Calculated properties

Compound; Symmetry; Case; Functional; Result; lab value
BaB2O3F2; P21; -; HSE06 hybrid DFT; theoretical Eg 8.77 eV; -
orthorhombic Li2MgSiSe4; Pmn21, No. 31; -; r2SCAN+rVV10; V/N 23.3 Å³ per atom; -
orthorhombic KAu2As4; Fddd, No. 70; non-spin-polarized; r2SCAN meta-GGA; V/N 27.3 Å³ per atom; -
cubic beryllium dichloride (BeCl2); Pn-3m, No. 224; -; r2SCAN0; theoretical Eg 8.92 eV; -
tetragonal Li4InCrCl8; I4/mmm, No. 139; -; a learned potential, which relaxed it where DFT didn't; "MLIP-relaxed volume 20.51 Å³ per atom; formation energy from geometry optimization with a machine learning interatomic potential alone -1.651 eV per atom; ML-predicted energy above hull at the ML-relaxed geometry 130 meV/atom"; -
orthorhombic zirconium cobalt trihydride (ZrCoH3); Cmcm, No. 63; -; r2SCAN+rVV10; "density 6.42 g/cc; ΔE vs. competing phases -65 meV/atom; crystal binding energy relative to isolated atoms 4.06 eV per atom; N(EF) 0.21 per eV per atom"; density = 6.5 g/cm³
monoclinic Rb3AcF6; P21/c, No. 14; -; r2SCAN meta-GGA; magnetic moment 0.00 Bohr magnetons per atom; -
monoclinic Nb6C5; C2/m, No. 12; -; r2SCAN meta-GGA; formation enthalpy -0.70 eV per atom; -